First-principles data

ωB97M-V//ωB97X-D3(BJ) gives gaseous AsH(NHMe) (name: hydrido(methylamido)arsenic) (remark: not checked against measurements) an adiabatic ionization energy (AIE) of 7.01 eV.
CCSD(T)//ωB97X-D3(BJ) gives gaseous CdBr2 (name: cadmium dibromide) (remark: not checked against measurements) an adiabatic ionization energy (AIE) of 10.51 eV, a vertical electron affinity EA_v of 0.73 eV, an AEA of 1.58 eV and a vertical detachment energy (VDE) of the anion of 2.60 eV.